Computed values

## ordered CoPtGe$_{0.5}$Si$_{0.5}$ in #99
DFT (r2SCAN) results
wavelength of the dip in reflectivity: 660 nm
reflectivity at the dip wavelength: 49 %

## Ca$_{2}$MoO$_{6}$Sr in #14
DFT (r2SCAN) results
B/G: 1.88
longitudinal wave velocity: 6.58 km/s
transverse acoustic velocity: 3.67 km/s
Debye-averaged speed of sound: 4.09 km/s
T$_{D}$: 510 K
minimal lattice thermal conductivity (k$_{min}$): 1.4 W/mK